Computed values

[PBE+D4] In2B in Pnnm, (001) surface, 7.6 Å film: density of states within about 0.2 eV of the Fermi energy = 0.283 states/eV per atom
[PBE] monoclinic ordered Mg0.5Zn0.5S0.25Te0.75 in Cm, no. 8, (010) facet, 6.4 Å thick film: electron affinity (EA) = 3.46 eV